Computed values

With r2SCAN, we obtain for V on 6H-SiC(0001) an interfacial energy of 0.70 J/m2.